Calculated properties

zirconium-doped wurtzite Zn<sub>0.67</sub>Mg<sub>0.33</sub>O (2.08% of the cation sites) with 2.08% compensating cation vacancies, 0 GPa, one Zn<sub>30</sub>Mg<sub>16</sub>ZrO<sub>48</sub> quasirandom supercell, spatially uniform +P to −P switching through P6_3/mmc
functional: HSE06 on r2SCAN+rVV10 geometries
remark: not checked against measurements
polarization reversal barrier: 40.9 meV per formula unit

Hf<sub>0.5</sub>Zr<sub>0.5</sub>O<sub>2</sub>:Se in the polar Pca21 orthorhombic phase, 1.56% anion-site substitution, stress-free, one Hf<sub>16</sub>Zr<sub>16</sub>O<sub>63</sub>Se SQS, most favourable unconstrained ferroelectric reversal path identified in a cell of 32 f.u.
functional: r2SCAN+rVV10
remark: not checked against measurements
polarization reversal barrier: 47.1 meV per formula unit

Pca2₁ Hf<sub>0.5</sub>Zr<sub>0.5</sub>O<sub>2</sub> with Al on 6.25% and W on 3.12% of the cation sites, stress-free, one Zr<sub>15</sub>Hf<sub>14</sub>Al<sub>2</sub>WO<sub>64</sub> SQS, most favourable unconstrained ferroelectric reversal path identified in a cell of 32 f.u.
functional: PBEsol
remark: not checked against measurements; may be too low; the saddle is unconfirmed
polarization reversal barrier: 19.3 meV per formula unit

wurtzite-type AlN with calcium substituted on 8.33% and hafnium on 8.33% of the cation sites, (0001) film, ε<sub>xx</sub> = ε<sub>yy</sub> = +3%, single SQS cell (Al<sub>40</sub>Ca<sub>4</sub>Hf<sub>4</sub>N<sub>48</sub>), lowest unconstrained switching pathway found, 48 f.u. switched
functional: r2SCAN
remark: not checked against measurements
polarization reversal barrier: 58.5 meV per formula unit

wurtzite-type GaN with zinc substituted on 8.33% and germanium on 8.33% of the cation sites, stress-free, one Ga<sub>40</sub>Zn<sub>4</sub>Ge<sub>4</sub>N<sub>48</sub> SQS, most favourable unconstrained ferroelectric reversal path identified in a cell of 48 f.u.
functional: LDA
remark: not checked against measurements
polarization reversal barrier: 114.4 meV per formula unit

polar orthorhombic Hf<sub>0.75</sub>Zr<sub>0.25</sub>O<sub>2</sub> with Ge substituting for 6.25% of the cations, zero stress, single Hf<sub>23</sub>Zr<sub>7</sub>Ge<sub>2</sub>O<sub>64</sub> SQS cell, homogeneous polarization switching with polar and spacer layers interchanged
functional: PBEsol
remark: not checked against measurements; another path to the same state is lower
polarization reversal barrier: 48.2 meV per formula unit

wurtzite-type GaN with zinc substituted on 4.17% and germanium on 4.17% of the cation sites, stress-free, one Ga<sub>44</sub>Zn<sub>2</sub>Ge<sub>2</sub>N<sub>48</sub> SQS, most favourable unconstrained ferroelectric reversal path identified in a cell of 48 f.u.
functional: r2SCAN+rVV10
remark: not checked against measurements
polarization reversal barrier: 121.3 meV per formula unit

polar orthorhombic (Pca21) Hf0.5Zr0.5O2 with Er on 6.25% of the cation sites and compensating vacancies on 1.56% of the O sites, (111) film at -2% biaxial strain, one quasi-random Hf15Zr15Er2O63 cell, uniform polarization reversal with oxygen crossing the cation planes, through Pbcm
functional: LDA
remark: not checked against measurements
polarization reversal barrier: 134.0 meV per formula unit
energy difference between the reversed and initial states at fixed dopant positions: 9.1 meV per formula unit
half of the polarisation reversal 2P_s along the c-axis: 65.5 μC/cm²

polar Pca2₁ phase of Hf<sub>0.5</sub>Zr<sub>0.5</sub>O<sub>2</sub> with 6.25 cat.% Lu and compensating vacancies on 1.56% of O sites, (001) film, ε<sub>xx</sub> = ε<sub>yy</sub> = +2%, single SQS cell (Hf<sub>15</sub>Zr<sub>15</sub>Lu<sub>2</sub>O<sub>63</sub>), lowest unconstrained switching pathway found, 32 f.u. switched
functional: r2SCAN
remark: not checked against measurements; the path passes a structure below both polar states
polarization reversal barrier: 6.9 meV per formula unit

oxygen-deficient ferroelectric o-phase ZrO<sub>2</sub> (Pca2_1), uncompensated, O-site vacancy fraction 3.12%, (001) film at 0% biaxial strain, Zr32O62 cell, lowest unconstrained path found for polarization reversal in 32 formula units
functional: r2SCAN
remark: not checked against measurements; a path that begins at a vacancy wasn't tried
polarization reversal barrier: 36.7 meV per formula unit

Al,Y-codoped polar orthorhombic (Pca2_1) HfO<sub>2</sub> with Al on 3.12% and Y on 3.12% of the cation sites and compensating vacancies on 1.56% of the O sites, stress-free, one Hf<sub>30</sub>AlYO<sub>63</sub> SQS, most favourable unconstrained ferroelectric reversal path identified in a cell of 32 f.u.
functional: HSE06 on r2SCAN+rVV10 geometries
remark: not checked against measurements
polarization reversal barrier: 39.4 meV per formula unit

wurtzite GaN with Be on 8.33% of the cation sites and Ti on 8.33% of the cation sites, stress-free, one quasi-random Ga40Be4Ti4N48 cell, lowest unconstrained path found for polarization reversal in 48 formula units
functional: HSE06 on r2SCAN+rVV10 geometries
remark: not checked against measurements
polarization reversal barrier: 92.1 meV per formula unit

ZrO<sub>2</sub>:Se in the polar Pca21 orthorhombic phase, 1.56% anion-site substitution, crossing pathway (O through the cation planes, via Pbcm), uniform ferroelectric switching in a Zr<sub>32</sub>O<sub>63</sub>Se supercell at zero stress
functional: HSE06 on r2SCAN+rVV10 geometries
remark: not checked against measurements
polarization reversal barrier: 137.9 meV per formula unit

polar orthorhombic (Pca21) Hf0.5Zr0.5O2 with Ce on 12.5% of the cation sites, (001) film at +2% biaxial strain, one quasi-random Hf14Zr14Ce4O64 cell, uniform polarization reversal with the polar and spacer layers swapping roles
functional: LDA
remark: not checked against measurements
polarization reversal barrier: 22.4 meV per formula unit
energy difference between the reversed and initial states at fixed dopant positions: 3.9 meV per formula unit
half of the polarisation reversal 2P_s along the c-axis: 44.9 μC/cm²

polar orthorhombic (Pca21) ZrO2 with Al on 6.25% of the cation sites and Cl on 3.12% of the anion sites, stress-free, one quasi-random Zr30Al2O62Cl2 cell, lowest unconstrained path found for polarization reversal in 32 formula units
functional: HSE06 on r2SCAN+rVV10 geometries
remark: not checked against measurements
polarization reversal barrier: 70.3 meV per formula unit

polar orthorhombic (Pca21) HfO2 with Sc on 6.25% of the cation sites and compensating vacancies on 1.56% of the O sites, (111) film at +2% biaxial strain, one quasi-random Hf30Sc2O63 cell, uniform polarization reversal through the tetragonal structure
functional: r2SCAN
remark: not checked against measurements
polarization reversal barrier: 51.9 meV per formula unit
energy difference between the reversed and initial states at fixed dopant positions: 8.5 meV per formula unit
half of the polarisation reversal 2P_s along the c-axis: 43.1 μC/cm²